Q: What does LDA give for ordered Hf0.5Zr1.5P (space group I4mm, No. 107)?
A: The density of states within about 0.2 eV of the Fermi level is 0.566 states/eV per atom.

Task: estimate the SCAN result for NbNi2Zn (space group P4/mmm, No. 123).
Answer: density of states within about 0.2 eV of the Fermi level 0.540 states/eV per atom and mean Fermi velocity 4.283 10⁵ m/s